Calculated properties

Calculations on RaLaAlO4 [P212121] with an estimate of Ce³⁺'s light (r2SCAN+U ΔSCF and a learned potential's force constants, scaled to measurement) yield an estimated energy of Ce³⁺'s 5d-4f emission of 3.00 eV.
Calculations on Ti2Ge3 [Immm] with r2SCAN yield a density of 6.33 g/cm³, an energy above competing phases of 132 meV/atom, a cohesive energy of 4.60 eV/atom and a states at Fermi level of 0.24 per eV per atom.
With HSE06, we obtain for Ag16Hg7Sn8WSe32 [P1] a computed band gap of 0.49 eV.
With r2SCAN, we obtain for Hf16C5N3 [R-3m] a net moment of 0.04 μB/atom.
Calculations on Mn2Co5SiB2 [P4/mbm] (face: (3 1 1)) with r2SCAN, with faces that a learned potential relaxed and DFT didn't yield a formation energy of a 5 nm particle, from slabs that a learned potential relaxed and DFT didn't of -0.138 eV per atom.
Calculations on trechmannite AgAsS2 with r2SCAN yield an energy of formation of -0.18 eV/atom.
With PBEsol, we obtain for PtO [P4_2/mmc] a shear modulus of 41 GPa and a Young's modulus of 115 GPa.
Calculations on PuPd7 [Fm-3m] with r2SCAN yield a volume of 16.1 Å³/atom.
Calculations on CrHf15O32 [P1] with r2SCAN yield an energy of formation of -3.66 eV/atom.
Calculations on Cu8TiGe7O8N8 [Cm] with r2SCANh yield a volume of 13.4 Å³/atom.
Calculations on TiNiGa [P-62m] with r2SCAN yield an energy of formation of -0.58 eV/atom.
With r2SCAN, we obtain for an isolated Be solute atom in Fe3Ir2 [C2/m] a heat of solution of Be of -0.28 eV, a heat of solution of Be at saturation of 0.61 eV and a change of volume by one atom of Be of -2.5 Å³.
Calculations on the (01-18) surface of Fe4CoGa2 [R-3m] with r2SCAN yield a work function of 4.23 eV.
With r2SCAN+rVV10, we obtain for TbCrTeO6 [P-31c] a shear modulus of 80 GPa and a Young's modulus of 208 GPa.
Calculations on CsV5Se8 [C2/m] with r2SCAN+rVV10 yield a volume of 21.8 Å³/atom.
Calculations on 1T-TaTe2 [P-3m1] with r2SCAN+rVV10 yield an energy of formation of -0.39 eV/atom.
Calculations on the point defect H(i) in LiNbO3-type ZnSnO3 with r2SCAN, against HSE06's band edges yield a formation energy of interstitial H⁺ at the valence-band top, from H2 gas of -1.92 eV.
Calculations on Ca3ScGaSi3O12 [Ia-3] with r2SCAN+U yield a volume of 11.1 Å³/atom.
With r2SCAN, we obtain for an isolated Pd solute atom in Ti2WRh9 [R3m] a heat of solution of Pd of -0.12 eV, a heat of solution of Pd at saturation of 0.20 eV and a change of volume by one atom of Pd of 1.0 Å³.
Calculations on Ho3Co4Ga4 (110) [Immm] with r2SCAN yield a surface energy of 1.21 J/m2.
With r2SCAN, we obtain for the (010) surface of Hf3AlO [Cmcm] (remark: on (010), with the saddle 0.54 eV below the gas) a barrier to splitting gaseous NH3 in r2SCAN of 0.00 eV.
With HSE06+D3, we obtain for Cu3TaTe2S2 [Cmm2] a computed band gap of 1.85 eV.
Calculations on AgIn (001) [Pnma] with r2SCAN yield a work function of 3.98 eV.
Calculations on MnPt2Se6 [P-31m] with r2SCAN+rVV10 yield a computed excess of a free layer's least direct gap over its band gap of 0.09 eV, a depth of a free layer's highest filled level below the vacuum's of 5.71 eV, a step in the vacuum level across a free layer of 0.00 eV, a computed excess of a free layer's band gap over the crystal's of 0.93 eV and a net moment of a free layer of 8.8 μB per nm².